Q: What does MACE-MPA-0+D3(BJ) (machine-learned potential) give for Cd2 Mg5 Se7 [R3m]?
A: The frequency of the lowest Γ-point optical mode (negative values denote imaginary frequencies) is 20.70 cm^-1.

Task: estimate the DFT-PBEsol result for Co1 P1 S1 [Pmn2_1] (+2% uniaxial strain along [100], other dimensions held).
Answer: elastic strain energy 4.936 meV atom⁻¹ and stress along the uniaxial loading direction (positive for tension) 5.967 GPa

Q: What does DFT-r2SCAN give for Ag1 Sn2 Te3 [Immm] (+3% uniaxial strain along [010])?
A: The electronic density of states near the Fermi level (within about 0.2 eV) is 0.379 states/eV per atom, the elastic strain energy is 6.974 meV atom⁻¹ and the stress along the uniaxial loading direction (positive for tension) is 2.360 GPa.

Task: estimate the DFT-PBEsol result for La1 N1 Ru2 Si2 [I4/mmm].
Answer: volume per atom 15.8 Å³/atom